Calculated properties

Compound; Case; Functional; Remark; out-of-plane IR intensity per cell [km/mol]
Si(100)-(2×1), with one OH and one H on each dimer, and every OH on the same side of the row; "band of the bend of OH bonded to Si (mixed with the motion of the slab's own bonds; 2 modes per cell) at the reacting site before the step O-H* + Hf(NEtMe)4 → O-Hf(NEtMe)3* + HNEtMe, 1.2 nm² cell"; r²SCAN+rVV10; "not checked against measurements; this method's intensities are noisy on Si and Ge, and weak ones by twofold or more"; 34
surface-hydroxylated α-Al2O3(0001) with bridge-bonded OH at an areal density of 15.3 nm⁻²; "band of the symmetric Mo-F stretch of F bonded to Mo (mixed with the bend of OH bonded to two Al; one mode per cell) at the reacting site after the step O-MoF5* + H2O → O-MoF4(OH)* + HF (earlier: MoF6 binds at O-H and loses F as HF), cell covering 1.4 square nanometres"; rev-vdW-DF2; "not checked against measurements; the product may have lower forms; less sure, as it couples to atoms that were held"; 52
a-SiO2 with 4.1 surface OH sites per nm²; "band of the O-H stretch of hydrogen-bonded OH bonded to Si (the lower in wavenumber of 2 such; one mode per cell) at the reacting site before the step O-SiHCl2* + H2O → O-SiHCl(OH)* + HCl (earlier: SiHCl3 binds at O-H and loses Cl as HCl), cell covering 1.5 square nanometres"; DFT (PBEsol); "not checked against measurements; one small patch, and a learned potential made the glass"; 0.0
(0001) surface of β-Si3N4 bearing 6.0 NH2 and 6.0 NH per square nanometer; "band of the bend of NH bonded to two Si (the 2nd highest in wavenumber of 3 such; one mode per cell) at the reacting site after the step N-H* + SiMe3Cl → N-SiMe2Cl* + CH4, cell covering 1.5 square nanometres"; DFT (PBEsol); "not checked against measurements; the product may have lower forms"; 0.0